Computed values

According to DFT (r2SCAN), a substitutional germanium impurity at the gallium site adjacent to a substitutional indium impurity at the gallium site in beta-gallium(III) oxide (defect charge +1, Ga sites with CN = 4 (host Ga–O 1.84–1.87 Å) and CN = 6 (host Ga–O 1.94–2.07 Å)) has a Bader charge of Ga (one atom 4.2 Å from the defect's centre) of 2.00 e and a Bader charge of Ga (one atom 4.7 Å from the defect's centre) of 2.00 e.
According to DFT (r2SCAN), an interstitial rhodium atom in alpha-gallium nitride (charge -1, atom: Ga with 4 N at 1.93 to 2.01 Å and 1 Rh at 2.49 Å, 2.5 Å from the defect) has a Bader charge of Ga (ground state) of 1.59 e and a change in the Bader charge of Ga (from the perfect crystal) of -0.02 e.